Simulation summary

[r2SCAN] Pt3Zn5 (space group Cmmm): calculated band gap = 0.00 eV
[HSE06] Bi3CoO6 (space group Cmc21): calculated band gap = 2.50 eV
[HSE06] RbKPt2O4 (space group Amm2): calculated band gap = 1.34 eV
[HSE06] Sn2GeS4 (space group Cm): calculated band gap = 0.90 eV